Calculated properties

a Ga vacancy near the interface of SiO2 on the polar faces of GaN (1.2 Å into the GaN from interface 2, the N face, (000-1), of GaN against SiO2, at a site bonded to 4 N) was studied in HISS (remark: one site in one model; a metastable level in HSE06; the defect moves or rebonds away from this site; not converged with the cell's size; an unsure charge correction; the same calculation in HSE06 missed its lab check), where its transition level above valence band of GaN (-2/-3) equals 2.39 eV.

a •N≡Ga3 dangling bond with an added F, near the interface of Al₂O₃ on GaN(0001) (1.3 Å from the Al₂O₃/N-face GaN(0001̄) interface (interface 2), on the GaN side) was studied in HSE06 (remark: one site in one model; a lower structure may be missing; the passivant doesn't stay bonded at the defect; the defect moves or rebonds away from this site; its depth differs with its charge; this method missed its lab check), where its transition level above valence band of GaN (-1/-2) equals 2.01 eV.